Simulation summary

According to r2SCAN meta-GGA, Ir2GaMnO5F3 (Pmn21) (remark: the magnetic order is undecided) has a net spin moment of 0.00 μB per atom.
According to HSE06 hybrid DFT, sodium perrhenate (NaReO4) (I41/amd) has a net spin moment of 0.00 μB per atom.
According to r2SCAN+U, V2CsF6 (Imma) has a net spin moment of 0.56 μB per atom.
At the r2SCAN meta-GGA level, TaHfSrTlO6 (R3) shows a net spin moment of 0.00 μB per atom.
According to DFT (PBE), Ta2Hf3Mn2O13 (P1) has a net spin moment of 0.00 μB per atom.
According to r2SCAN meta-GGA, Os3Be2Si4 (Fddd) has a net spin moment of 0.00 μB per atom.
According to HSEsol, BiNaCs2O3 (R3m) has a net spin moment of 0.00 μB per atom.
At the r2SCAN meta-GGA level, CuSi2P3 (Imm2) shows a net spin moment of 0.00 μB per atom.
At the DFT (PBE) level, TlLi2 (Cmcm) shows a net spin moment of 0.00 μB per atom.
According to r2SCAN meta-GGA, OsAsTe (F-43m) has a net spin moment of 0.00 μB per atom.
At the r2SCAN meta-GGA level, Al4Pt15B (P4mm) shows a net spin moment of 0.00 μB per atom.
According to r2SCAN+rVV10, AlMg3NaS5 (P1) has a net spin moment of 0.00 μB per atom.
At the r2SCAN meta-GGA level, CaSr (Fd-3m) shows a net spin moment of 0.20 μB per atom.
According to r2SCAN+D3, AgLu2H2 (I4/mmm) has a net spin moment of 0.00 μB per atom.
At the r2SCAN+U+rVV10 level, V2CuAg2F14 (P21) shows a net spin moment of 0.00 μB per atom.
According to r2SCAN+rVV10, AlAcCl6 (P21/m) has a net spin moment of 0.00 μB per atom.
At the r2SCAN meta-GGA level, Na4Al3Ge3O12Br (P-43n) shows a net spin moment of 0.00 μB per atom.
According to r2SCAN meta-GGA, K2Co(CO3)2 (R-3m) has a net spin moment of 0.00 μB per atom.
At the r2SCAN meta-GGA level, AgK2 (P6/mmm) shows a net spin moment of 0.00 μB per atom.
At the DFT (PBE) level, Li2NaSb (Fm-3m) shows a net spin moment of 0.00 μB per atom.
At the DFT (PBE) level, PtNbSi (Pnma) shows a net spin moment of 0.00 μB per atom.
At the r2SCAN+rVV10 level, BiLiTe2 (P3m1) shows a net spin moment of 0.00 μB per atom.
At the DFT (PBE) level, TbKSe4 (P4/nbm) (remark: 4f moments left out) shows a net spin moment of 0.00 μB per atom.
At the DFT (PBEsol) level, BaNiAs (P63/mmc) shows a net spin moment of 0.00 μB per atom.
According to r2SCAN meta-GGA, WMnAl4 (P6422) has a net spin moment of 0.50 μB per atom.
At the r2SCAN+U level, CrFeF6 (Fm-3m) shows a net spin moment of 0.00 μB per atom.
At the r2SCAN meta-GGA level, Sn7Au4Pd3Hf6 (R3) shows a net spin moment of 0.00 μB per atom.
At the r2SCAN meta-GGA level, VFeCuO5 (C2/c) shows a net spin moment of 0.00 μB per atom.
According to r2SCAN meta-GGA, C14 Laves phase ScTc2 (P63/mmc) has a net spin moment of 0.00 μB per atom.
At the HSE06 hybrid DFT level, GdLiO2 (Pnma) shows a net spin moment of 0.00 μB per atom.
According to r2SCAN+rVV10, IrSBr5 (C2) has a net spin moment of 0.00 μB per atom.
At the r2SCAN meta-GGA level, K2LiRhF6 (Fm-3m) shows a net spin moment of 0.00 μB per atom.